Simulation summary

Formula & Space group & System & Theory & Result \\
\hline
ordered YTe$_{0.5}$Se$_{0.5}$ & R3m, rhombohedral & uniaxial [11$\bar{2}$0] strain of -1.5% & BEEF-vdW & DOS within ~0.2 eV of E$_{F}$ 0.218 states/eV per atom; ΔE vs. the undeformed cell 1.511 meV per atom; tension-positive uniaxial stress -1.152 GPa \\
Pt$_{2}$CuAl & P4/mmm, tetragonal & - & LAK & DOS within ~0.2 eV of E$_{F}$ 0.190 states/eV per atom; mean Fermi velocity ⟨v$_{F}$⟩ 6.161 10⁵ m/s \\